## KC2O2 in C2/m, on the lattice of RbC2O2
DD-PBE0 results
calculated band gap: 6.28 eV